Calculated properties

HfO4W [No. 4] by LAK (remark: doubtful: it includes the strain energy of another functional's geometry) -> formation energy -2.81 eV/atom
FeNiPd [No. 44] by GGA-PBEsol -> net magnetic moment 1.25 μB/atom